| compound | symmetry | system | theory | remark | result |
|---|---|---|---|---|---|
| triclinic NiCu₇Zn₄ | #2 | iron atom occupying a copper lattice site (next to 7 Cu, 2 Ni and 3 Zn), 1 in 14 | hybrid DFT (HSE06) | doubtful: it includes the strain energy of another functional's geometry | ΔE_sub 0.2 eV |
| tetragonal NiPt₅Al₂ | #139 | - | PBEsol+DMFT | - | highest long-lived on-site d-electron moment in the paramagnetic (PM) phase 0.451 Bohr magnetons; maximum instantaneous local moment of a d shell 1.042 Bohr magnetons; quasiparticle mass enhancement 1.590 |
| tetragonal ordered Hf₀.₅Ti₀.₅In₀.₅Al₀.₅ | #139 | - | PET-OMAD-S (machine-learned potential) | - | heat of formation -0.3 eV per atom |
| monoclinic ordered Cd₀.₄Zn₀.₆S | #5 | (100) surface, 13.2 Å film | HISS | - | VBM depth below vacuum 6.6 eV |
| tetragonal Pt₈Cu | #139 | - | MS1 | doubtful: it includes the strain energy of another functional's geometry | heat of formation -0.1 eV per atom |
| tetragonal NiAlNO | #129 | (100) surface, 3.5 Å film | DFT (PBEsol) | - | average nearest-neighbor distance ⟨dNN⟩ 1.840 Å; z_max − z_min of the slab's atomic positions 1.949 Å; minimum atomic pair distance r_min 1.828 Å |
| rhombohedral ordered In₀.₅Ga₀.₅F₃ | #148 | (11-20) surface, 7.8 Å film | hybrid DFT (HSE06) | - | E_vac − E_CBM 5.7 eV |
| monoclinic BaWN₃ | #12 | (110) surface, 14.9 Å film | DFT (r2SCAN) | - | γ_surf 0.7 J/m^2 |
| orthorhombic ordered Ga₀.₂₅Al₀.₇₅P₀.₂₅As₀.₇₅ | #25 | neutral phosphorus-on-gallium antisite, 32-atom cell | DFT (PBEsol) | - | calculated largest energy gap near the Fermi level 0.355 eV; calculated energy gap between occupied and unoccupied states 0.098 eV |
| orthorhombic SrPb₄SeS₄ | #44 | - | DFT (LDA) | doubtful: it includes the strain energy of another functional's geometry | heat of formation -1.1 eV per atom |
| hexagonal K₆InTe₄Cl | #186 | antimony atom occupying a tellurium lattice site (4-fold site), 1 in 8 | DD-PBE0 | - | calculated largest energy gap near the Fermi level 1.986 eV; calculated energy gap between occupied and unoccupied states 0.000 eV; M_tot per cell 1 Bohr magnetons; largest local spin magnetic moment μ_spin 0.475 Bohr magnetons |
| hexagonal WRh₃ | #194 | titanium atom occupying a tungsten lattice site, 1 in 6 | DFT (PBEsol) | - | ΔE_sub -1.7 eV |
| NaLiTe | P4/nmm | (100) surface, 11.2 Å film | hybrid DFT (HSE06) | - | VBM depth below vacuum 5.1 eV |
| monoclinic ordered CdSe₀.₄Te₀.₆ | #8 | iodine atom occupying a selenium lattice site, 1 in 6 | r²SCAN+SOC | doubtful: it includes the strain energy of another functional's geometry | ΔE_sub 1.2 eV |
| Ga2GeSe | I-42d | - | M06-SX | - | electron band mass 0.07 m0 |
| tetragonal LaAgOSe | #129 | (101) surface, 11.2 Å film | HISS+SOC | - | calculated lowest direct bandgap 2.248 eV |
| Fe₆Co | - | (11-20) slab, about 10 Å thick ({321} on the underlying cubic axes) | HSE12s | - | work function Φ 4.0 eV |
| monoclinic LiFeSi₂O₆ | #15 | (001) surface, 9.9 Å film | HLE16 | not the ground state | largest local spin magnetic moment μ_spin 3.985 Bohr magnetons |
| tetragonal Ca₄Sn₂N | #141 | oxygen atom occupying a nitrogen lattice site, 1 in 4 | DFT (LDA) | - | ΔE_sub -3.3 eV |
| VOBr2 | Immm | sheet, 2 layers | r²SCAN+D3(BJ) | - | total magnetic moment per atom 0.2 Bohr magnetons per atom |
| tetragonal SrAuZnSi₂ | #119 | (100) surface, 4.3 Å film | rev-vdW-DF2 | doubtful: it includes the strain energy of another functional's geometry | γ_surf 1.0 J/m^2 |
| tetragonal NbPdGa | #107 | - | DFT (PBEsol) | - | lowest optical phonon frequency at Γ (imaginary shown as negative) 139.1 cm⁻¹ |
| tetragonal ordered V₂Mo₀.₇₅W₀.₂₅Ni | #139 | - | hybrid DFT (HSE06) | - | volume per atom 13 A^3/atom |
| pyrite IrO₂ | - | phosphorus atom occupying an oxygen lattice site, 1 in 16 | r²SCAN+rVV10 | doubtful: it includes the strain energy of another functional's geometry | ΔE_sub 1.8 eV |
| TiTaNbIr | F-43m | (110) surface, 11.2 Å film | DFT (LDA) | - | work function Φ 4.2 eV |
| Ba2PN3 | Cmcm | (110) surface, 10.9 Å film | vdW-DF-cx | - | calculated lowest direct bandgap 0.818 eV |
| LaAu9Zn3 | P-1 | neutral Zn-on-Au antisite (12-fold site), 26-atom cell | DFT (PBEsol) | - | mean density of states in a window of roughly ±0.4 eV centred on EF 0.352 states/eV per atom |
| Cu8Sb | I4/mmm | neutral H interstitial, 27-atom cell | r²SCAN+SOC | - | mean density of states in a window of roughly ±0.4 eV centred on EF 0.287 states/eV per atom |
| monoclinic Mg₃Se₂Te | #9 | (010) surface, 6.5 Å film | MGGAC | - | VBM depth below vacuum 6.4 eV |
| orthorhombic ordered Na₂AgP₀.₅Sb₀.₅ | #38 | germanium atom occupying an antimony lattice site, 1 in 4 | DFT (r2SCAN) | - | ΔE_sub 1.7 eV |
| Ba₂Zn | - | (110) slab, about 12 Å thick, with Hf for the outermost Ba | DFT (PBEsol) | - | average nearest-neighbor distance ⟨dNN⟩ 2.927 Å; z_max − z_min of the atomic positions 8.049 Å; distance from a substituent to the closest unsubstituted atom of the slab 2.686 Å |
| triclinic Ta₄VMoC₄ | #2 | neutral tantalum vacancy (site 1 of 2), 30-atom cell, from the pure elements | DFT (r2SCAN) | - | defect formation enthalpy ΔHf 3.6 eV |